According to DD-PBE0 on HSE06 geometries, Ni on Ti's site in tetragonal SrTiO3 (space group I4/mcm) (charge -1, spin 1/2, about C1 symmetry, nucleus: Ni with 6 O at 1.90 to 2.06 Å, part of the defect and with the most spin) (remark: transition-metal guests' couplings missed their lab check; some of the distortion may be the host's own; the orbital term is left out, and may be large) has a dipolar hyperfine parameter T for ⁶¹Ni (A∥ = A_iso + 2T) of -71.8 MHz.